Computed values

formula & symmetry & case & functional & longest distance from P to its first shell of neighbours [Å] & strain normal to the (001) plane [%] \\
\hline
TaNb$_{3}$As$_{2}$P$_{2}$ & No. 8 & (001)-plane biaxial strain: -0.5% & DFT-PBEsol & 2.529 & 0.464 \\
ZnAl2P2I2 & C2 & +2% biaxial strain in the (001) plane & DFT-PBE & 2.337 & -1.379 \\